amorphous InGaZnO4 of low density (5.53 g/cm³), 11 O atoms (those within 4 Å of the defect) at interstitial H (charge -1; as H on metal; nearest metals In at 1.8 Å, In at 2.1 Å, Zn at 2.9 Å, In at 3.4 Å and In at 3.5 Å) by DFT (r2SCAN) (remark: not checked against measurements; a learned potential made the glass; usually not the lowest form at this charge; without the cell's charged background, about 0.2 eV higher per unit of positive charge) => mean initial-state O 1s core-level shift (CLS) in binding energy vs. the same atoms without the defect -0.17 eV